Simulation summary

Task: estimate the B3PW91 result for tetragonal hafnium nitride iodide (space group P4/nmm, tetragonal).
Answer: theoretical lowest direct band-gap energy E_dir 3.619 eV

Task: estimate the SCAN result for rhombohedral Sc3Al2N5 (space group R-3m, rhombohedral) (biaxially strained by +1% in the (0001) plane).
Answer: theoretical lowest direct band-gap energy E_dir 2.037 eV